DFT results

crystal & case & method & remark & segregation energy from its most stable site in bulk Ru (negative if bound) (most stable site) [eV] \\
\hline
Cl solute at the (11-22)[1-100] STGB in hcp Ru & areal solute density 1.06 atoms/nm² & RPBE & the same calculation in r2SCAN missed its lab check & -0.81 \\